With r2SCAN meta-GGA, we obtain for KNaCuP (space group #11) an energy above the convex hull of 13 meV per atom, an atomisation energy per atom of 2.74 eV per atom and a D_calc of 2.87 g/cm3.